Relaxed structures from a DFT study of As on Si's site at the Si core of the Lomer edge dislocation in SiC (F-43m)

They can include metastable forms and reference structures, such as a clean host or a free molecule. Learned potentials proposed many of the starting structures, and made any amorphous part.

The defect in the dipole's cell (AsC280Si279, charge +1), relaxed in r2SCAN:
560
Lattice="15.3561 -15.482 -1.5404 15.3562 15.482 1.5401 0 0 12.3218" pbc="T T T"
Si 15.308 -13.822 0.001
C 13.914 -12.652 0
C 16.967 -12.725 0
Si 15.745 -9.396 0.001
Si 18.826 -9.437 0.003
Si 12.736 -9.319 0
Si 9.728 -9.208 0
C 20.431 -8.352 0
C 14.276 -8.264 0
C 17.313 -8.304 0
C 8.187 -8.195 0
C 11.27 -8.207 0
Si 6.649 -5.164 0.001
Si 9.726 -5.163 0
Si 12.736 -5.073 0
Si 15.733 -4.99 0
Si 18.821 -4.947 0
Si 21.966 -4.877 0
Si 25.119 -4.878 0
C 8.186 -4.175 0.001
C 5.177 -4.059 0.001
C 11.197 -4.059 0
C 14.165 -3.908 0
C 17.216 -3.861 0
C 20.34 -3.791 0
C 26.746 -3.792 0
C 23.543 -3.693 0
Si 7.05 -1.061 0.005
Si 9.349 -1.043 0
Si 4.144 -0.701 0.003
Si 12.211 -0.684 0.001
Si 1.109 -0.592 0.002
Si 15.257 -0.586 0
Si 18.358 -0.517 0
Si 28.725 -0.519 0
Si 21.551 -0.365 0
Si 25.533 -0.365 0
C 5.893 0.356 0.035
C 15.065 -14.907 1.54
Si 14.071 -11.564 1.541
Si 17.12 -11.63 1.541
C 18.759 -10.56 1.54
C 15.663 -10.489 1.54
C 12.676 -10.374 1.54
Si 8.187 -7.184 1.54
Si 11.272 -7.187 1.54
Si 14.287 -7.196 1.541
Si 17.324 -7.191 1.541
Si 20.434 -7.2 1.541
Si 23.543 -7.203 1.541
C 6.64 -6.176 1.541
C 9.733 -6.175 1.54
C 12.777 -6.118 1.54
C 15.788 -6.083 1.54
C 18.867 -6.075 1.54
C 21.988 -6.035 1.54
Si 8.19 -3.177 1.542
Si 5.248 -3.022 1.542
Si 11.127 -3.019 1.541
Si 14.045 -2.824 1.541
Si 17.099 -2.76 1.541
Si 20.257 -2.666 1.54
Si 26.827 -2.667 1.541
Si 23.542 -2.536 1.54
C 6.769 -2.049 1.544
C 9.604 -2.048 1.541
C 3.926 -1.763 1.544
C 12.448 -1.761 1.541
C 15.467 -1.672 1.541
C 18.561 -1.613 1.54
C 28.525 -1.613 1.541
C 21.772 -1.481 1.54
C 25.314 -1.481 1.54
Si 10.155 1.432 1.543
Si 3.041 1.597 1.544
Si 13.335 1.596 1.541
Si 16.421 1.66 1.54
Si 19.44 1.757 1.54
Si 27.646 1.757 1.54
Si 22.255 2.085 1.54
Si 24.832 2.085 1.54
C 8.177 2.412 1.541
C 4.782 2.657 1.541
C 11.598 2.656 1.541
C 14.765 2.757 1.54
C 17.817 2.829 1.54
C 20.701 3.048 1.54
C 26.386 3.048 1.54
C 23.544 3.322 1.54
Si 6.622 5.955 1.546
Si 9.756 5.953 1.546
Si 12.905 6.04 1.542
Si 15.985 6.084 1.541
Si 18.994 6.162 1.54
Si 22.002 6.274 1.54
C 8.187 7.112 1.541
C 11.299 7.13 1.541
C 14.417 7.177 1.541
C 17.455 7.217 1.541
C 20.461 7.275 1.54
Si 18.994 10.406 1.541
Si 12.907 10.532 1.541
Si 15.995 10.489 1.541
C 14.513 11.619 1.541
C 17.564 11.572 1.541
Si 6.244 1.453 1.566
Si 15.31 -13.821 3.081
C 13.915 -12.652 3.081
C 16.968 -12.725 3.081
Si 15.746 -9.396 3.081
Si 18.826 -9.439 3.081
Si 12.736 -9.319 3.081
Si 9.728 -9.208 3.081
C 20.431 -8.351 3.081
C 14.276 -8.265 3.081
C 17.313 -8.304 3.081
C 8.187 -8.195 3.081
C 11.27 -8.207 3.081
Si 6.649 -5.163 3.081
Si 9.726 -5.163 3.081
Si 12.736 -5.073 3.081
Si 15.733 -4.99 3.081
Si 18.821 -4.947 3.081
Si 21.966 -4.877 3.081
Si 25.119 -4.878 3.081
C 8.187 -4.176 3.081
C 5.177 -4.059 3.082
C 11.197 -4.059 3.081
C 14.165 -3.908 3.081
C 17.216 -3.861 3.081
C 20.34 -3.791 3.081
C 26.746 -3.792 3.081
C 23.543 -3.693 3.081
Si 7.041 -1.038 3.084
Si 9.341 -1.04 3.082
Si 4.173 -0.678 3.083
Si 12.204 -0.68 3.081
Si 1.119 -0.585 3.082
Si 15.254 -0.585 3.081
Si 18.357 -0.516 3.081
Si 28.728 -0.517 3.081
Si 21.551 -0.364 3.081
Si 25.534 -0.365 3.081
C 5.898 0.378 3.082
C 10.48 0.376 3.081
C 2.798 0.515 3.081
C 13.579 0.514 3.081
C 16.666 0.575 3.081
C 19.762 0.672 3.081
C 27.325 0.672 3.08
C 22.725 1.068 3.081
C 24.362 1.068 3.081
Si 8.185 3.584 3.086
Si 4.906 3.768 3.086
Si 11.47 3.762 3.082
Si 14.61 3.85 3.081
Si 17.659 3.917 3.081
Si 20.609 4.099 3.081
Si 26.477 4.1 3.081
Si 23.543 4.287 3.081
C 6.595 4.787 3.082
C 9.777 4.783 3.081
C 12.971 4.921 3.081
C 16.067 4.992 3.081
C 19.054 5.108 3.081
C 22.013 5.269 3.081
C 25.074 5.27 3.08
Si 11.295 8.28 3.082
Si 14.405 8.288 3.081
Si 17.443 8.284 3.081
Si 20.458 8.294 3.081
C 9.742 9.447 3.081
C 12.863 9.406 3.081
C 15.942 9.398 3.081
C 18.953 9.363 3.081
Si 14.629 12.72 3.081
Si 17.682 12.653 3.082
C 16.263 13.808 3.082
C 15.065 -14.907 4.621
Si 14.071 -11.564 4.62
Si 17.12 -11.63 4.62
C 18.759 -10.56 4.621
C 15.663 -10.489 4.621
C 12.676 -10.374 4.621
Si 8.187 -7.184 4.621
Si 11.272 -7.187 4.621
Si 14.287 -7.196 4.621
Si 17.324 -7.191 4.62
Si 20.434 -7.2 4.62
Si 23.543 -7.203 4.62
C 6.64 -6.176 4.621
C 9.734 -6.176 4.621
C 12.777 -6.118 4.621
C 15.788 -6.083 4.621
C 18.867 -6.075 4.621
C 21.988 -6.035 4.621
Si 8.188 -3.175 4.621
Si 5.25 -3.018 4.621
Si 11.126 -3.018 4.621
Si 14.044 -2.824 4.621
Si 17.098 -2.759 4.621
Si 20.257 -2.666 4.621
Si 26.828 -2.667 4.621
Si 23.542 -2.536 4.621
C 6.771 -2.047 4.621
C 9.605 -2.048 4.621
C 3.929 -1.759 4.621
C 12.447 -1.76 4.621
C 15.466 -1.672 4.621
C 18.56 -1.612 4.621
C 28.526 -1.613 4.621
C 21.772 -1.481 4.621
C 25.315 -1.481 4.621
Si 6.236 1.441 4.621
Si 10.147 1.435 4.621
Si 3.044 1.599 4.621
Si 13.332 1.596 4.621
Si 16.42 1.661 4.621
Si 19.44 1.757 4.621
Si 27.646 1.758 4.621
Si 22.255 2.085 4.621
Si 24.832 2.085 4.621
C 8.183 2.41 4.621
C 4.779 2.656 4.621
C 11.596 2.655 4.621
C 14.764 2.757 4.621
C 17.816 2.829 4.621
C 20.701 3.048 4.621
C 26.386 3.048 4.621
C 23.544 3.322 4.621
Si 9.753 5.948 4.621
Si 6.621 5.953 4.621
Si 12.904 6.04 4.621
Si 15.984 6.084 4.621
Si 18.994 6.161 4.621
Si 22.002 6.274 4.621
C 8.187 7.112 4.621
C 11.298 7.128 4.621
C 14.417 7.177 4.621
C 17.454 7.217 4.621
C 20.461 7.275 4.621
Si 18.995 10.407 4.621
Si 12.908 10.533 4.621
Si 15.996 10.49 4.621
C 14.514 11.62 4.621
C 17.565 11.574 4.622
Si 15.308 -13.822 6.16
C 13.914 -12.652 6.161
C 16.968 -12.725 6.161
Si 15.745 -9.396 6.16
Si 18.826 -9.437 6.158
Si 12.736 -9.319 6.161
Si 9.728 -9.208 6.161
C 20.431 -8.352 6.161
C 14.276 -8.264 6.161
C 17.313 -8.304 6.161
C 8.187 -8.195 6.161
C 11.27 -8.207 6.161
Si 6.649 -5.164 6.161
Si 9.726 -5.163 6.161
Si 12.736 -5.073 6.161
Si 15.733 -4.989 6.161
Si 18.821 -4.947 6.161
Si 21.966 -4.877 6.161
Si 25.12 -4.878 6.161
C 8.187 -4.176 6.16
C 5.177 -4.059 6.16
C 11.197 -4.059 6.161
C 14.165 -3.908 6.161
C 17.216 -3.861 6.161
C 20.34 -3.791 6.161
C 26.746 -3.792 6.161
C 23.543 -3.693 6.161
Si 7.041 -1.038 6.158
Si 9.341 -1.04 6.16
Si 4.173 -0.678 6.159
Si 12.204 -0.68 6.16
Si 1.119 -0.585 6.16
Si 15.254 -0.585 6.161
Si 18.357 -0.516 6.161
Si 28.728 -0.517 6.161
Si 21.551 -0.364 6.161
Si 25.534 -0.365 6.161
C 5.898 0.377 6.16
C 10.48 0.376 6.161
C 2.798 0.515 6.161
C 13.579 0.514 6.161
C 16.666 0.575 6.161
C 19.762 0.672 6.161
C 27.325 0.672 6.161
C 22.725 1.068 6.161
C 24.362 1.068 6.161
Si 8.185 3.584 6.155
Si 4.906 3.768 6.156
Si 11.47 3.762 6.16
Si 14.61 3.85 6.161
Si 17.659 3.917 6.161
Si 20.609 4.099 6.161
Si 26.477 4.1 6.161
Si 23.543 4.287 6.161
C 6.595 4.787 6.16
C 9.777 4.783 6.161
C 12.971 4.921 6.161
C 16.067 4.992 6.161
C 19.054 5.108 6.161
C 22.013 5.269 6.161
C 25.074 5.27 6.161
Si 11.296 8.28 6.16
Si 14.405 8.288 6.161
Si 17.443 8.284 6.161
Si 20.458 8.294 6.161
C 9.742 9.447 6.161
C 12.863 9.406 6.161
C 15.942 9.398 6.161
C 18.953 9.363 6.161
Si 14.631 12.721 6.161
Si 17.687 12.658 6.161
C 16.265 13.81 6.161
C 15.061 -14.908 7.701
Si 14.07 -11.564 7.701
Si 17.118 -11.631 7.699
C 18.758 -10.559 7.702
C 15.663 -10.489 7.701
C 12.676 -10.374 7.701
Si 8.187 -7.184 7.701
Si 11.272 -7.187 7.701
Si 14.287 -7.196 7.701
Si 17.325 -7.191 7.701
Si 20.435 -7.2 7.701
Si 23.543 -7.203 7.7
C 6.64 -6.176 7.701
C 9.733 -6.175 7.701
C 12.777 -6.118 7.701
C 15.788 -6.083 7.701
C 18.867 -6.075 7.701
C 21.988 -6.035 7.701
Si 8.19 -3.177 7.699
Si 5.248 -3.022 7.7
Si 11.127 -3.019 7.701
Si 14.045 -2.824 7.701
Si 17.099 -2.76 7.701
Si 20.257 -2.666 7.701
Si 26.827 -2.667 7.701
Si 23.542 -2.536 7.701
C 6.769 -2.049 7.697
C 9.604 -2.048 7.701
C 3.926 -1.763 7.698
C 12.448 -1.761 7.7
C 15.467 -1.672 7.701
C 18.561 -1.613 7.701
C 28.525 -1.613 7.701
C 21.772 -1.481 7.701
C 25.314 -1.481 7.701
Si 10.155 1.432 7.699
Si 6.245 1.453 7.675
Si 3.041 1.597 7.698
Si 13.335 1.595 7.7
Si 16.421 1.66 7.701
Si 19.44 1.757 7.701
Si 27.646 1.757 7.701
Si 22.255 2.085 7.701
Si 24.832 2.085 7.701
C 8.177 2.412 7.701
C 4.782 2.657 7.701
C 11.598 2.656 7.701
C 14.765 2.757 7.701
C 17.817 2.829 7.701
C 20.701 3.048 7.701
C 26.386 3.048 7.701
C 23.544 3.322 7.701
Si 6.622 5.955 7.696
Si 9.756 5.953 7.696
Si 12.905 6.04 7.7
Si 15.985 6.084 7.701
Si 18.994 6.162 7.701
Si 22.002 6.274 7.701
C 8.187 7.112 7.701
C 11.3 7.13 7.7
C 14.417 7.177 7.701
C 17.455 7.217 7.701
C 20.461 7.275 7.701
Si 18.995 10.407 7.701
Si 12.908 10.532 7.701
Si 15.996 10.49 7.701
C 14.514 11.62 7.701
C 17.565 11.574 7.7
Si 15.301 -13.824 9.241
C 13.912 -12.652 9.241
C 16.962 -12.722 9.241
Si 15.746 -9.396 9.241
Si 18.827 -9.436 9.241
Si 12.736 -9.319 9.241
Si 9.728 -9.208 9.241
C 20.432 -8.352 9.241
C 14.276 -8.264 9.241
C 17.314 -8.304 9.241
C 8.187 -8.195 9.242
C 11.27 -8.207 9.242
Si 6.649 -5.164 9.241
Si 9.726 -5.163 9.241
Si 12.736 -5.073 9.241
Si 15.733 -4.99 9.241
Si 18.821 -4.947 9.241
Si 21.966 -4.877 9.241
Si 25.119 -4.879 9.241
C 8.186 -4.175 9.241
C 5.177 -4.059 9.241
C 11.197 -4.059 9.241
C 14.165 -3.908 9.241
C 17.216 -3.861 9.241
C 20.34 -3.791 9.241
C 26.746 -3.792 9.241
C 23.543 -3.693 9.241
Si 7.05 -1.061 9.237
Si 9.349 -1.043 9.241
Si 4.144 -0.701 9.239
Si 12.211 -0.684 9.24
Si 1.109 -0.591 9.24
Si 15.257 -0.586 9.241
Si 18.358 -0.517 9.241
Si 28.725 -0.519 9.241
Si 21.551 -0.364 9.241
Si 25.533 -0.365 9.241
C 5.893 0.356 9.207
C 10.486 0.375 9.241
C 2.791 0.511 9.24
C 13.582 0.513 9.241
C 16.668 0.575 9.241
C 19.763 0.672 9.241
C 27.323 0.672 9.241
C 22.725 1.068 9.241
C 24.361 1.068 9.241
Si 8.2 3.609 9.214
Si 4.904 3.782 9.22
Si 11.477 3.763 9.238
Si 14.612 3.85 9.241
Si 17.66 3.917 9.241
Si 20.609 4.099 9.241
Si 26.477 4.1 9.241
Si 23.543 4.287 9.241
C 6.598 4.785 9.242
C 9.784 4.789 9.239
C 12.973 4.922 9.241
C 16.068 4.993 9.241
C 19.054 5.108 9.241
C 22.013 5.269 9.241
C 25.073 5.27 9.241
Si 11.295 8.28 9.241
Si 14.405 8.288 9.241
Si 17.443 8.284 9.241
Si 20.458 8.294 9.241
C 9.742 9.446 9.241
C 12.863 9.406 9.241
C 15.942 9.398 9.241
C 18.953 9.363 9.241
Si 14.629 12.72 9.241
Si 17.682 12.653 9.24
C 16.263 13.808 9.24
C 15.061 -14.908 10.782
Si 14.07 -11.564 10.782
Si 17.118 -11.631 10.784
C 18.758 -10.559 10.781
C 15.663 -10.489 10.782
C 12.676 -10.374 10.782
Si 8.187 -7.184 10.782
Si 11.272 -7.187 10.782
Si 14.287 -7.196 10.782
Si 17.325 -7.191 10.782
Si 20.435 -7.2 10.782
Si 23.543 -7.203 10.782
C 6.64 -6.176 10.782
C 9.733 -6.175 10.782
C 12.777 -6.118 10.782
C 15.788 -6.083 10.782
C 18.867 -6.075 10.782
C 21.988 -6.035 10.782
Si 8.189 -3.178 10.782
Si 5.248 -3.025 10.782
Si 11.128 -3.02 10.782
Si 14.046 -2.825 10.782
Si 17.099 -2.76 10.782
Si 20.257 -2.666 10.782
Si 26.826 -2.668 10.782
Si 23.542 -2.536 10.782
C 6.767 -2.048 10.782
C 9.604 -2.049 10.782
C 3.923 -1.766 10.782
C 12.448 -1.761 10.782
C 15.467 -1.672 10.782
C 18.561 -1.613 10.782
C 28.524 -1.614 10.782
C 21.772 -1.481 10.782
C 25.314 -1.481 10.782
As 6.246 1.443 10.782
Si 10.191 1.423 10.782
Si 3.008 1.579 10.782
Si 13.343 1.594 10.782
Si 16.424 1.66 10.782
Si 19.441 1.757 10.782
Si 27.644 1.757 10.782
Si 22.255 2.085 10.782
Si 24.831 2.085 10.782
C 8.29 2.469 10.782
C 4.74 2.677 10.782
C 11.609 2.66 10.782
C 14.769 2.758 10.782
C 17.818 2.83 10.782
C 20.702 3.048 10.782
C 26.385 3.048 10.782
C 23.543 3.322 10.782
Si 6.623 5.956 10.782
Si 9.755 5.953 10.782
Si 12.905 6.04 10.782
Si 15.985 6.084 10.782
Si 18.994 6.162 10.782
Si 22.002 6.274 10.782
C 8.188 7.112 10.782
C 11.299 7.129 10.782
C 14.417 7.177 10.782
C 17.455 7.217 10.782
C 20.461 7.275 10.782
Si 18.994 10.406 10.781
Si 12.907 10.532 10.782
Si 15.995 10.489 10.781
C 14.513 11.619 10.781
C 17.564 11.572 10.781
C 10.486 0.375 12.323
C 2.791 0.511 12.324
C 13.582 0.513 12.322
C 16.668 0.575 12.322
C 19.763 0.672 12.322
C 27.323 0.672 12.322
C 22.725 1.068 12.322
C 24.361 1.068 12.322
Si 8.2 3.609 12.35
Si 4.904 3.782 12.344
Si 11.477 3.763 12.325
Si 14.612 3.85 12.323
Si 17.66 3.917 12.322
Si 20.609 4.099 12.322
Si 26.477 4.1 12.322
Si 23.543 4.287 12.322
C 6.598 4.785 12.322
C 9.784 4.789 12.325
C 12.973 4.922 12.322
C 16.068 4.993 12.322
C 19.054 5.108 12.322
C 22.013 5.269 12.322
C 25.073 5.27 12.322
Si 11.295 8.28 12.323
Si 14.405 8.288 12.322
Si 17.443 8.284 12.322
Si 20.458 8.294 12.322
C 9.742 9.446 12.322
C 12.862 9.406 12.322
C 15.942 9.398 12.322
C 18.953 9.363 12.322
Si 17.678 12.65 12.322
Si 14.627 12.718 12.322
C 16.261 13.807 12.322
